Simulation summary

crystal & space group & system & method & remark & result \\
\hline
BaMg₂Si₂ & No. 139 & - & DFT (r2SCAN) & - & ħω_max 45 meV \\
LiGa & No. 227 & - & DFT (r2SCAN) & Its bands change steeply within kT of the Fermi level, as in a semimetal, so the values depend strongly on where the functional puts the bands' edges & ρ(300 K) 37.0 μΩ cm \\
MnAlCr₄S₈ & No. 216 & - & DFT (r2SCAN) & - & mean phonon frequency ⟨ω⟩ for Mn atoms 178 cm-1; mean phonon frequency ⟨ω⟩ for Al atoms 295 cm-1; mean phonon frequency ⟨ω⟩ for Cr atoms 223 cm-1; mean phonon frequency ⟨ω⟩ for S atoms 260 cm-1 \\
LaNi & No. 63 & - & DFT (r2SCAN) & - & mean phonon frequency ⟨ω⟩ for La atoms 81 cm-1; mean phonon frequency ⟨ω⟩ for Ni atoms 97 cm-1 \\
Sr₃Ga₃Ge₂TaO₁₄ & No. 150 & valence-band holes & HSE06 + SOC & - & thermopower S with 1e+18 carriers/cm³ at 600 K 794 μV/K; thermopower S with 1e+19 carriers/cm³ at 600 K 595 μV/K; thermopower S with 1e+20 carriers/cm³ at 600 K 397 μV/K; thermopower S with 1e+21 carriers/cm³ at 600 K 197 μV/K \\
CaV2O6 & C2/m & - & DFT (r2SCAN) & - & wavenumber of the highest-lying longitudinal polar phonon 1051 cm-1 \\
Zn3P2S8 & P-4n2 & electrons & r2SCAN + SOC & - & thermopower S with 1e+18 carriers/cm³ at 600 K -615 μV/K; thermopower S with 1e+19 carriers/cm³ at 600 K -418 μV/K; thermopower S with 1e+20 carriers/cm³ at 600 K -224 μV/K; thermopower S with 1e+21 carriers/cm³ at 600 K -67 μV/K \\
Ba2Cu3O5 & Immm & - & DFT (r2SCAN) & - & mean phonon frequency ⟨ω⟩ for Ba atoms 104 cm-1; mean phonon frequency ⟨ω⟩ for Cu atoms 194 cm-1; mean phonon frequency ⟨ω⟩ for O atoms 330 cm-1 \\
CuGa(SO₄)₂ & No. 12 & conduction electrons & r2SCAN + SOC & - & thermopower S with 1e+18 carriers/cm³ at 600 K -509 μV/K; thermopower S with 1e+19 carriers/cm³ at 600 K -313 μV/K; thermopower S with 1e+20 carriers/cm³ at 600 K -135 μV/K \\
BeGeSb₂ & No. 122 & temp. 600 K & r2SCAN+rVV10 & - & cubic anharmonic force as a percentage of the harmonic force at classical thermal displacements 23; % of heat-carrying phonon scattering from 4ph processes 20; coherence contribution to lattice thermal conductivity in percent 1 \\
L10 MnIr & No. 123 & temp. 600 K & DFT (r2SCAN) & - & 50% thermal conductivity accumulation frequency 82 cm-1; 90% thermal conductivity accumulation frequency 155 cm-1 \\
Sr₆N₂Te₃ & No. 139 & valence-band holes & r2SCAN + SOC & The undoped crystal's own electrons and holes change the coefficient by 10 μV/K or more up to 10¹⁸ per cm³ at 900 K, and the second set's often at heavier doping and lower temperature too. Those values hang on the gap, and on giving electrons and holes the same relaxation time. r2SCAN usually makes a gap too narrow. HSE06 gives these bands a gap of 1.59 eV & thermopower S with 1e+18 carriers/cm³ at 900 K 403 μV/K; thermopower S with 1e+19 carriers/cm³ at 900 K 581 μV/K; thermopower S with 1e+20 carriers/cm³ at 900 K 390 μV/K; thermopower S with 1e+21 carriers/cm³ at 900 K 202 μV/K \\